Within DFT (PBEsol), Co substituting for Mg (Co_Mg) (site 2 of 2) in trigonal Mg2 O4 Si1 (P-3m1, no. 164) (1 in every 12 substituted) is found to have a net spin moment of the cell of 3 μB and a largest spin moment on one atom of 2.510 μB. A neutral In antisite on the As site (In_As) in tetragonal As1 In3 P1 Sb1 (P-4m2, no. 115) (24-site supercell) was studied in DFT-LDA (remark: doubtful), where its net spin moment of the cell equals 0.000 μB.